compound & symmetry & system & functional & result \\
\hline
Ir$_2$PtNiAl$_2$ & P4mm & with the lattice vectors of Co$_2$PtNiAl$_2$ & DFT-r2SCAN & lowest zone-centre optic mode frequency (negative when imaginary) 105.2 cm⁻¹ \\
TiHfSb & I4/mmm & with the lattice vectors of TiTaSb & PET-MAD-S 1.6 (machine-learned potential) & lowest zone-centre optic mode frequency (negative when imaginary) 74.65 cm⁻¹ \\
TiPd & Pmma & with the lattice vectors of TiAg & PET-OMat-S (machine-learned potential) & lowest zone-centre optic mode frequency (negative when imaginary) 68.28 cm⁻¹ \\
Cu2HgBrCl2I & P1 & - & GFN1-xTB (tight binding) & lowest zone-centre optic mode frequency (negative when imaginary) 47.37 cm⁻¹ \\
KRbHgTe & F$\bar{4}$3m & - & DFT-PBEsol & lowest zone-centre optic mode frequency (negative when imaginary) 36.25 cm⁻¹; ε$_∞$ (isotropic average) 6.753; onset energy of strong light absorption (abs. coeff. 10/μm) 2.101 eV; reflectance (589 nm) 39.34 %; index of refraction at 589 nm 4.308; optical constant k at λ = 589 nm 0.483 \\
Ga$_4$Al$_2$AsSb$_5$ & P3m1 & - & DFT-PBEsol & lowest zone-centre optic mode frequency (negative when imaginary) 29.69 cm⁻¹ \\
AlB2-type ScZn$_2$ & - & -2% (0001) biaxial strain & DFT-PBEsol & lowest zone-centre optic mode frequency (negative when imaginary) 114.6 cm⁻¹ \\
Ru$_7$Cu & Cmm2 & - & GFN1-xTB (tight binding) & lowest zone-centre optic mode frequency (negative when imaginary) 54.67 cm⁻¹ \\